| Compound | System | Method | Remark | Quadrupole coupling C_Q of ¹⁷O [MHz] |
|---|---|---|---|---|
| melt-quenched amorphous InGaZnO4 (quench rate 3 K/ps) | O atom (bonded to 3 In and 1 Zn; 3.05 Å from the defect) at an O vacancy (charge 0; the missing O was bonded to 1 In, 1 Ga and 2 Zn; nearest metals Ga at 1.5 Å, Zn at 1.5 Å, In at 2.2 Å, Zn at 2.5 Å and Zn at 3.6 Å) | HSE06 on r2SCAN geometries | such values missed their lab check; a learned potential made the glass; the sign means little, as η is near 1 | -1.51 |
| amorphous InGaZnO_x (In/Ga/Zn molar ratio 3/1/2) | O atom (bonded to 4 In; 2.93 Å from the defect) at an O vacancy holding one H (charge +1; as H on metal; the missing O was bonded to 3 In and 1 Zn; nearest metals Zn at 2.0 Å, In at 2.2 Å, In at 2.5 Å, In at 2.5 Å and In at 3.6 Å) | LAK on r2SCAN geometries | such values missed their lab check; a learned potential made the glass | 1.35 |
| amorphous InGaZnO_x (In/Ga/Zn molar ratio 1/3/6) | O atom (bonded to 3 Ga; 2.92 Å from the defect) at an O vacancy holding one H (charge +1; as H on metal; the missing O was bonded to 1 Ga and 3 Zn; nearest metals Ga at 1.7 Å, Zn at 2.1 Å, Zn at 2.4 Å, Zn at 2.8 Å and Zn at 3.3 Å) | HSE06 on r2SCAN geometries | such values missed their lab check; a learned potential made the glass | 5.78 |